Simulation summary

1. hydroxylated monoclinic HfO2(-111), with 2.3 terminal OH and 2.3 bridging OH per nm², surface Hf atom (bonded to 6 O, and to S of the adsorbate; 1.6 Å below the adsorbate-free surface's top heavy atom) beside intact adsorbed COS, coverage 0.76 per nm²: PBEsol ΔSCF on r2SCAN+rVV10 geometries (remark: its lab check passed, but had no case like this; its calibration, in a metal, may not carry over; at best metastable, as a reacted form is lower; less sure for a transition metal in a compound) Hf 4f7/2 core-level binding energy (CLBE, from the surface's pre-adsorption vacuum level, aligned to one measured peak) 21.11 eV